[r2SCAN+rVV10] La-doped monoclinic Hf0.5Zr0.5O2 (P21/c) with La on 6.25% of cation sites and charge-compensating vacancies on 1.56% of O sites, lattice-matched to the polar phase's (001) plane under -2% biaxial strain, own minimum-energy orientation, cation disorder from a single Hf15Zr15La2O63 SQS: average effective coordination number of La = 5.9, average bond length of La = 2.346 Å, average effective coordination number of Hf = 6.6, average bond length of Hf = 2.111 Å, average effective coordination number of Zr = 6.5, average bond length of Zr = 2.122 Å